DFT results

| compound | symmetry | case | theory | remark | formation energy [eV] |
|---|---|---|---|---|---|
| NaBiZr2O6 | C2/m | neutral Zr vacancy, 30-atom cell, from the pure elements | r2SCAN+D3(BJ)-ATM | - | 10.77 |
| tetragonal CaPdRhGe2 | #119 | neutral Rh antisite on the Ge site (Rh_{Ge}), 25-atom cell, μi = μi(pure element) | PET-MAD-S 1.6 (machine-learned potential) | - | 1.08 |
| tetragonal Ti3Nb2CN4 | #107 | neutral Nb vacancy (V_{Nb}) (next to 4 C and 2 N), 50-atom cell, μi = μi(pure element) | r2SCAN+SOC | doubtful: it includes the strain energy of another functional's geometry | 2.87 |
| WPd12In3 | P4/mmm | neutral Pd vacancy (site 2 of 5), 32-atom cell, from the pure elements | PET-MAD-S 1.6 (machine-learned potential) | - | 1.34 |